amorphous SiO2 of low density, one CH4 molecule, at one cell's bottleneck, in a ring of 10 Si and 10 O atoms, centred 2.79 Å from the nearest atom of the undisturbed glass, closest contact H to O 2.42 Å / r2SCAN+rVV10 (remark: not checked against measurements; the glass is a bond-switching model) / bottleneck energy of the easiest permeation path through the glass, relative to the permeant in vacuum -0.01 eV / ETS − E_min for diffusion (TS: highest point of the easiest path through the glass, min: lowest-energy site) 0.28 eV / zero-point energy correction to the permeation barrier 0.06 eV
Al2O3 in non-crystalline form, one Ar atom, in a ring of 5 Al and 5 O atoms at the bottleneck of a single cell, with a closest contact of 2.46 Å (Ar–Al), centered 1.9 Å from the nearest atom in the unperturbed amorphous structure / r2SCAN on r2SCAN+rVV10 geometries (remark: not checked against measurements; a learned potential made the glass; bonds of the glass change) / bottleneck energy of the easiest permeation path through the glass, relative to the permeant in vacuum 5.22 eV / ETS − E_min for diffusion (TS: highest point of the easiest path through the glass, min: lowest-energy site) 3.81 eV
amorphous SiCN:H with a hydrogen content of 39 at.% (simulation cell Si36N22C28H54), one triplet O2 molecule, in the limiting constriction of one cell, whose centre lies 2.02 Å from the nearest atom of the undistorted network, shortest contact 2.09 Å for O···H / r2SCAN+rVV10 (remark: not checked against measurements; the glass is a bond-switching model; the search can miss sites where the gas takes an electron or reacts) / bottleneck energy of the easiest permeation path through the glass, relative to the permeant in vacuum 0.22 eV / ETS − E_min for diffusion (TS: highest point of the easiest path through the glass, min: lowest-energy site) 0.42 eV / zero-point energy correction to the permeation barrier 0.04 eV
carbon-doped oxide (SiCOH) with one CH3 for every three Si (amorphous Si30C10O55H30 model), one CO2 molecule, in the limiting constriction of one cell, whose centre lies 2.33 Å from the nearest atom of the undistorted network, shortest contact 2.23 Å for O···H / rev-vdW-DF2 on r2SCAN+rVV10 geometries (remark: not checked against measurements; the glass is a bond-switching model) / bottleneck energy of the easiest permeation path through the glass, relative to the permeant in vacuum -0.04 eV / ETS − E_min for diffusion (TS: highest point of the easiest path through the glass, min: lowest-energy site) 0.28 eV
amorphous Si4O5N2, one NH3 molecule, at one cell's bottleneck, in a ring of 7 Si, 2 N and 5 O atoms, centred 1.79 Å from the nearest atom of the undisturbed glass, closest contact N to Si 1.80 Å / rev-vdW-DF2 on r2SCAN+rVV10 geometries (remark: not checked against measurements; a learned potential made the glass; bonds of the glass change) / bottleneck energy of the easiest permeation path through the glass, relative to the permeant in vacuum 1.12 eV / ETS − E_min for diffusion (TS: highest point of the easiest path through the glass, min: lowest-energy site) 2.18 eV
amorphous SiC:H with a hydrogen content of 42 at.% (simulation cell Si40C44H60), one Ar atom, in the limiting constriction of one cell, whose centre lies 0.98 Å from the nearest atom of the undistorted network, shortest contact 2.23 Å for Ar···H / r2SCAN on r2SCAN+rVV10 geometries (remark: not checked against measurements; the glass is a bond-switching model; the top is approximate, as no saddle converged) / bottleneck energy of the easiest permeation path through the glass, relative to the permeant in vacuum 2.78 eV / ETS − E_min for diffusion (TS: highest point of the easiest path through the glass, min: lowest-energy site) 2.50 eV
amorphous carbon hydrogenated to 36 at.% H (model composition C96H54), one CO molecule, in the limiting constriction of one cell, whose centre lies 1.75 Å from the nearest atom of the undistorted network, shortest contact 1.78 Å for O···H / rev-vdW-DF2 on r2SCAN+rVV10 geometries (remark: not checked against measurements; the glass is a bond-switching model; for the intact gas, which may also react with the glass) / bottleneck energy of the easiest permeation path through the glass, relative to the permeant in vacuum 1.98 eV / ETS − E_min for diffusion (TS: highest point of the easiest path through the glass, min: lowest-energy site) 2.29 eV
non-crystalline SiO2 with 1 mol of OH per 6 mol of Si (simulation cell Si36O75H6), one CO2 molecule, at the critical doorway of a single cell, a ring made of 10 Si and 10 O, centred 1.91 Å from the nearest atom in the unperturbed glass structure, closest approach (O–H) of 2.18 Å / r2SCAN on r2SCAN+rVV10 geometries (remark: not checked against measurements; the glass is a bond-switching model) / bottleneck energy of the easiest permeation path through the glass, relative to the permeant in vacuum 1.26 eV / ETS − E_min for diffusion (TS: highest point of the easiest path through the glass, min: lowest-energy site) 1.32 eV
Si27C18O45H54 model of porous organosilicate glass (SiCOH) with two methyls for every three silicon atoms, one CO molecule, in the limiting constriction of one cell, whose centre lies 3.24 Å from the nearest atom of the undistorted network, shortest contact 2.95 Å for C···H / r2SCAN+rVV10 (remark: not checked against measurements; the glass is a bond-switching model; what the saddle joins is unconfirmed; a lower path may be missing; the top is approximate, as no saddle converged) / bottleneck energy of the easiest permeation path through the glass, relative to the permeant in vacuum -0.15 eV / ETS − E_min for diffusion (TS: highest point of the easiest path through the glass, min: lowest-energy site) 0.08 eV / zero-point energy correction to the permeation barrier 0.01 eV
organosilicate glass (SiCOH) with CH2 as a quarter of its bridges (modelled as Si32C16O48H32), one Xe atom, at one cell's bottleneck, in a ring of 11 Si, 3 C and 8 O atoms, centred 1.23 Å from the nearest atom of the undisturbed glass, closest contact Xe to H 2.44 Å / r2SCAN on r2SCAN+rVV10 geometries (remark: not checked against measurements; the glass is a bond-switching model) / bottleneck energy of the easiest permeation path through the glass, relative to the permeant in vacuum 2.76 eV / ETS − E_min for diffusion (TS: highest point of the easiest path through the glass, min: lowest-energy site) 2.89 eV
amorphous Si44N62H26 (a model of SiN:H at 20 at.% H concentration), one triplet O2 molecule, at the migration bottleneck of one model cell, inside a ring containing 8 Si and 8 N, centre 1.37 Å from the nearest atom of the guest-free glass, minimum guest–host distance 1.90 Å (O–H) / r2SCAN on r2SCAN+rVV10 geometries (remark: not checked against measurements; the glass is a bond-switching model; the search can miss sites where the gas takes an electron or reacts; for the intact gas, which may also react with the glass) / bottleneck energy of the easiest permeation path through the glass, relative to the permeant in vacuum 1.82 eV / ETS − E_min for diffusion (TS: highest point of the easiest path through the glass, min: lowest-energy site) 1.61 eV
hydrogenated amorphous Si network (H12Si108) in which 10% of the atoms are H, one N2 molecule, bottleneck site of one cell, centred 1.91 Å from the nearest atom of the original gas-free glass, encircled by 11 Si ring atoms, nearest contact nitrogen to hydrogen at 2.22 Å / PBE0-D3(BJ) on r2SCAN+rVV10 geometries (remark: not checked against measurements; a learned potential made the glass; bonds of the glass change; for the intact gas, which may also react with the glass; the gas is partly an ion, which semilocal DFT favours) / bottleneck energy of the easiest permeation path through the glass, relative to the permeant in vacuum 3.50 eV / ETS − E_min for diffusion (TS: highest point of the easiest path through the glass, min: lowest-energy site) 3.77 eV
phosphosilicate glass with one P to eight Si (modelled as Si32P4O74), one HCl molecule, at one cell's bottleneck, in a ring of 8 Si, 2 P and 10 O atoms, centred 2.03 Å from the nearest atom of the undisturbed glass, closest contact H to O 1.36 Å / rev-vdW-DF2 on r2SCAN+rVV10 geometries (remark: not checked against measurements; the glass is a bond-switching model; for the intact gas, which may also react with the glass) / bottleneck energy of the easiest permeation path through the glass, relative to the permeant in vacuum 0.69 eV / ETS − E_min for diffusion (TS: highest point of the easiest path through the glass, min: lowest-energy site) 1.15 eV
amorphous HfSiO4, one Ne atom, at one cell's bottleneck, in a ring of 2 Hf, 3 Si and 5 O atoms, centred 2.26 Å from the nearest atom of the undisturbed glass, closest contact Ne to O 2.47 Å / r2SCAN on r2SCAN+rVV10 geometries (remark: not checked against measurements; a learned potential made the glass; the top is approximate, as no saddle converged) / bottleneck energy of the easiest permeation path through the glass, relative to the permeant in vacuum 0.51 eV / ETS − E_min for diffusion (TS: highest point of the easiest path through the glass, min: lowest-energy site) 0.57 eV
H-free amorphous silicon oxycarbide with 9 at.% C (Si42C10O64 model), one He atom, at one supercell's bottleneck, ringed by 7 Si and 7 O atoms and centred 2.3 Å from the nearest atom of the empty host, with a closest He–O contact of 2.38 Å / rev-vdW-DF2 on r2SCAN+rVV10 geometries (remark: not checked against measurements; the glass is a bond-switching model) / bottleneck energy of the easiest permeation path through the glass, relative to the permeant in vacuum 0.16 eV / ETS − E_min for diffusion (TS: highest point of the easiest path through the glass, min: lowest-energy site) 0.21 eV
InGaZnO4 in non-crystalline form, one H2 molecule, at one cell's bottleneck, in a ring of 1 Ga, 1 In, 2 Zn and 4 O atoms, centred 2 Å from the nearest atom of the undisturbed glass, closest contact H to Zn 1.97 Å / r2SCAN+rVV10 (remark: not checked against measurements; a learned potential made the glass; bonds of the glass change; for the intact gas, which may also react with the glass) / bottleneck energy of the easiest permeation path through the glass, relative to the permeant in vacuum 1.58 eV / ETS − E_min for diffusion (TS: highest point of the easiest path through the glass, min: lowest-energy site) 1.34 eV / zero-point energy correction to the permeation barrier 0.16 eV
amorphous sp²-BN, one Xe atom, in a ring of 7 B and 7 N atoms at the bottleneck of a single cell, with a closest contact of 2.44 Å (Xe–B), centered 1.55 Å from the nearest atom in the unperturbed amorphous structure / rev-vdW-DF2 on r2SCAN+rVV10 geometries (remark: not checked against measurements; the glass is a bond-switching model; bonds of the glass change) / bottleneck energy of the easiest permeation path through the glass, relative to the permeant in vacuum 5.97 eV / ETS − E_min for diffusion (TS: highest point of the easiest path through the glass, min: lowest-energy site) 6.14 eV
amorphous SiBCN network in which 8% of the atoms are hydrogen (simulation cell Si28B24N54C8H10), one HF molecule, in the limiting constriction of one cell, whose centre lies 2.05 Å from the nearest atom of the undistorted network, shortest contact 2.08 Å for H···N / rev-vdW-DF2 on r2SCAN+rVV10 geometries (remark: not checked against measurements; the glass is a bond-switching model; for the intact gas, which may also react with the glass; the gas reacts beyond the saddle) / bottleneck energy of the easiest permeation path through the glass, relative to the permeant in vacuum 0.05 eV / ETS − E_min for diffusion (TS: highest point of the easiest path through the glass, min: lowest-energy site) 0.75 eV
Si2N2O in non-crystalline form, one H2O molecule, in the limiting constriction of one cell, whose centre lies 1.94 Å from the nearest atom of the undistorted network, shortest contact 1.62 Å for H···O / r2SCAN on r2SCAN+rVV10 geometries (remark: not checked against measurements; a learned potential made the glass; for the intact gas, which may also react with the glass; the gas reacts beyond the saddle) / bottleneck energy of the easiest permeation path through the glass, relative to the permeant in vacuum 2.57 eV / ETS − E_min for diffusion (TS: highest point of the easiest path through the glass, min: lowest-energy site) 3.04 eV
Si28B6P4O75 model of BPSG with three B and two P for every 14 Si, one H2O molecule, at the limiting constriction of one cell, ringed by 5 Si, 1 B, 1 P and 7 O atoms, centre 2.12 Å from the nearest atom of the unperturbed matrix, nearest contact H–O at 1.91 Å / r2SCAN on r2SCAN+rVV10 geometries (remark: not checked against measurements; the glass is a bond-switching model; a lower path may be missing) / bottleneck energy of the easiest permeation path through the glass, relative to the permeant in vacuum 0.20 eV / ETS − E_min for diffusion (TS: highest point of the easiest path through the glass, min: lowest-energy site) 0.70 eV
amorphous SiOCN network in which 11% of the atoms are hydrogen (simulation cell Si40O40N18C10H14), one CH4 molecule, at one cell's bottleneck, in a ring of 11 Si, 2 C, 2 N and 7 O atoms, centred 2.29 Å from the nearest atom of the undisturbed glass, closest contact H to H 1.88 Å / PBE0-D3(BJ) on r2SCAN+rVV10 geometries (remark: not checked against measurements; the glass is a bond-switching model) / bottleneck energy of the easiest permeation path through the glass, relative to the permeant in vacuum 0.29 eV / ETS − E_min for diffusion (TS: highest point of the easiest path through the glass, min: lowest-energy site) 0.66 eV
Si3N4 in non-crystalline form, one Ne atom, at one supercell's bottleneck, ringed by 6 Si and 6 N atoms and centred 1.69 Å from the nearest atom of the empty host, with a closest Ne–N contact of 2.15 Å / PBE0-D3(BJ) on r2SCAN+rVV10 geometries (remark: not checked against measurements; a learned potential made the glass; bonds of the glass change; the top is approximate, as no saddle converged) / bottleneck energy of the easiest permeation path through the glass, relative to the permeant in vacuum 4.51 eV / ETS − E_min for diffusion (TS: highest point of the easiest path through the glass, min: lowest-energy site) 4.24 eV
amorphous SiCN:H with a hydrogen content of 21 at.% (simulation cell Si46N32C26H28), one H2 molecule, at the bottleneck of one cell, ring of 9 Si, 4 C and 5 N atoms, centered 1.55 Å from the nearest atom of the unperturbed glass, shortest contact H–H 1.71 Å / r2SCAN+rVV10 (remark: not checked against measurements; the glass is a bond-switching model; for the intact gas, which may also react with the glass) / bottleneck energy of the easiest permeation path through the glass, relative to the permeant in vacuum 0.86 eV / ETS − E_min for diffusion (TS: highest point of the easiest path through the glass, min: lowest-energy site) 0.99 eV / zero-point energy correction to the permeation barrier 0.14 eV